## YCuCoP2 (I-4m2)
DFT-LDA results
remark: doubtful: it includes the strain energy of another functional's geometry
formation energy: -0.9 eV per atom

## intermetallic Ti2PtAu (P4/mmm)
WC results
remark: doubtful
mean Fermi velocity: 3.272 10⁵ m/s

## Rb2Cs2Se3S3 (Cm)
DFT-LDA results
computed band gap: 0.8 eV

## hafnium niobium oxide (HfNbO4) (Pmmn), (100) surface plane, 3.6 Å thick layer
PET-OMat-S (machine-learned potential) results
surface energy: 0.8 J/m²